Calculated properties

The etch step *RuO2 + *F → RuO2F(g) (the Ru is an adatom, and takes F from the terrace) on Ru(10-10) with 9.8 F per nm² on its terrace (0.92 nm² cell) was studied in r2SCAN+rVV10 (remark: not checked against measurements; r2SCAN+rVV10's magnetism here may be an artefact), where its activation energy barrier equals 0.07 eV and its reverse reaction barrier with the products still adsorbed equals 0.04 eV.